bare C54-phase TiSi2(001), surface Ti atom (bonded to 7 Si, and to F of the adsorbate; 0.2 Å above the adsorbate-free surface's top heavy atom; one of 2 alike) beside reacted XeF2 (split into Xe (on Ti) and 2 × F (on Ti)), adsorbate coverage of 0.64 per nm² / r²SCAN ΔSCF on r²SCAN+rVV10 geometries (remark: its lab check passed, but had no case like this; the thin slab distorts; the surface is metastable, as it has a lower form; its calibration, in a metal, may not carry over; other products may be lower) / Fermi-referenced Ti 2p3/2 XPS binding energy calibrated to a single measured peak 454.49 eV
uncovered (110) face of molybdenum, Ti atom (bonded to 4 Cl, and to 2 Mo of the surface) of intact adsorbed TiCl4, adsorbate coverage of 0.89 per nm² / r²SCAN ΔSCF on r²SCAN+rVV10 geometries (remark: its lab check passed, but had no case like this; partly dissociated, with a bond stretched by over 18%; its calibration, in a metal, may not carry over; at best metastable, as a reacted form is lower; less sure for a transition metal in a compound) / Fermi-referenced Ti 2p3/2 XPS binding energy calibrated to a single measured peak 454.14 eV
TiN(001)/a-HfO2/TiN(001) stack, Ti atom (bonded to 6 N at 2.09 to 2.13 Å; 4.2 Å into the electrode from the electrode's outer plane) in a stack / LAK ΔSCF on r²SCAN geometries (remark: atoms' shifts narrowly missed their lab check; one small model of the interface; the stack has a lower, rebuilt form) / XPS binding energy of Ti 2p3/2 with respect to the Fermi level, calibrated to a single experimental line 455.04 eV / Ti 2p core-level shift (CLS) with respect to the mean line inside the electrode -0.01 eV
hydroxylated anatase TiO2(001), with 4.7 terminal OH per nm², surface Ti atom (bonded to 5 O, and to Cl of the adsorbate; 1.6 Å below the adsorbate-free surface's top heavy atom) beside the adsorbed product of the step O-H* + TiCl4 → O-TiCl3* + HCl, coverage 0.78 per nm² / PBEsol ΔSCF on r²SCAN+rVV10 geometries (remark: its lab check passed, but had no case like this; the real surface's full reconstruction is left out; its calibration, in a metal, may not carry over; the product may have lower forms; less sure for a transition metal in a compound) / Ti 2p3/2 XPS peak position on a binding-energy scale zeroed at the adsorbate-free surface's vacuum level and calibrated with one measured line 462.98 eV
clean TiN(100), surface Ti atom (bonded to 5 N, and to N of the adsorbate; 0.1 Å below the adsorbate-free surface's top heavy atom; one of 2 alike) beside the adsorbed product of the step Hf(NMe2)4 → Hf(NMe2)3* + NMe2*, adsorbate coverage of 0.86 per nm² / PBEsol ΔSCF on r²SCAN+rVV10 geometries (remark: its lab check passed, but had no case like this; the program warned about the relaxation's electronic state; its calibration, in a metal, may not carry over; the product may have lower forms) / Fermi-referenced Ti 2p3/2 XPS binding energy calibrated to a single measured peak 454.69 eV
amorphous Al2O3 between TiN(001) electrodes with 5.2 more O per nm², Ti atom (bonded to 2 O at 1.87 to 2.19 Å and 4 N at 2.05 to 2.21 Å; bonded to the added O; in the electrode's outer plane) at O on N's site (in the electrode's outer plane) in a stack / r²SCAN ΔSCF (remark: atoms' shifts narrowly missed their lab check; one small model of the interface; the stack has a lower, rebuilt form) / XPS binding energy of Ti 2p3/2 with respect to the Fermi level, calibrated to a single experimental line 455.98 eV / Ti 2p BE shift vs. the mean BE inside the defect-free electrode 0.95 eV
gaseous tetramethoxotitanium (Ti(OMe)4), Ti atom (bonded to 4 O), isolated gas-phase molecule / RPBE ΔSCF on r²SCAN+rVV10 geometries (remark: its calibration, in a metal, may not carry over; less sure for a transition metal in a compound) / Ti 2p3/2 XPS binding energy on the vacuum scale with single-line experimental calibration 462.37 eV
OH-terminated α-cristobalite SiO2(101) bearing 4.9 single Si–OH groups per square nanometer, Ti atom (in C3H11HfO6Ti; bonded to 4 O) of the adsorbed product of the step Hf-O-H* + Ti(OMe)4 → Hf-O-Ti(OMe)3* + MeOH (earlier: HfCl4 binds at O-H and loses Cl as HCl, then H2O replaces the grafted group's Cl with OH, releasing HCl (three times)), adsorbate coverage of 0.61 per nm² / HSE06 ΔSCF on r²SCAN+rVV10 geometries (remark: its lab check passed, but had no case like this; its calibration, in a metal, may not carry over; the product may have lower forms; less sure for a transition metal in a compound) / Ti 2p3/2 XPS peak position on a binding-energy scale zeroed at the adsorbate-free surface's vacuum level and calibrated with one measured line 463.55 eV